Computed values

PBE gives rhombohedral lanthanum oxide (La2O3) (R-3c) a total energy with respect to the Ia-3 structure of 55.63 meV per atom.
r²SCAN+rVV10 predicts that R8 silicon (R-3) has a total energy with respect to the Ia-3 structure of 8.46 meV per atom.